DFT results

r2SCAN run on Nb4W2AgBi (space group Cmcm, orthorhombic) finished: bulk modulus = 126 GPa
r2SCAN run on MnPd12Au8In3 (space group P3m1, trigonal) finished: bulk modulus = 158 GPa
r2SCAN run on Ho3CoI3 (space group P21/m) finished: bulk modulus = 21 GPa
r2SCAN run on Li3Zn4NbSe4S4 (space group P-4, tetragonal) finished: bulk modulus = 45 GPa
r2SCAN run on SrCa2O3 (space group I4/mmm) finished: bulk modulus = 106 GPa
r2SCAN run on Sc6N5F (space group C2/m, monoclinic) finished: bulk modulus = 183 GPa
r2SCAN+rVV10 run on RaO2 (space group I4/mmm) finished: bulk modulus = 77 GPa
r2SCAN run on Fe4AlSi3 (space group Im-3m, cubic) finished: bulk modulus = 257 GPa